[RPBE//r2SCAN+rVV10] bare anatase TiO2(101) surface, reaction Ti* + NbCl5(g) → [1 Nb in Ti's place, with 1 Cl adsorbed]* + TiCl4(g) at a top Ti atom (originally bonded to 5 O), surface unit cell of 1.55 nm² (remark: not checked against measurements): reaction energy of the conversion = -0.61 eV
[HSE06-D3(BJ)//r2SCAN+rVV10] (100)-oriented CoO with a clean surface, reaction Co* + NbCl5(g) → [1 Nb in Co's place, with 3 Cl adsorbed]* + CoCl2(g) at a top Co atom (originally bonded to 5 O), surface unit cell of 1.42 nm² (remark: not checked against measurements): reaction energy of the conversion = -2.58 eV
[RPBE//r2SCAN+rVV10] (111)-oriented CuO with a clean surface, reaction Cu* + BF3(g) → [1 B in Cu's place, with 1 F adsorbed]* + CuF2(g) at a top Cu atom (originally bonded to 3 O), surface unit cell of 1.39 nm² (remark: not checked against measurements; its electronic state is in doubt; r2SCAN+rVV10 distorts this crystal's cell): reaction energy of the conversion = 2.58 eV
[r2SCAN+rVV10] amorphous SiO2 (1.4 free OH per nm²), reaction Si* + NbCl5(g) → [1 Nb in Si's place, with 1 Cl adsorbed]* + SiCl4(g) at a top Si atom (originally bonded to 4 O), surface unit cell of 1.45 nm² (remark: not checked against measurements; a state may be metastable; one patch of a glass that a learned potential made; the site is in a strained three-membered ring; the surface is metastable, as it has a lower form): reaction energy of the conversion = -0.02 eV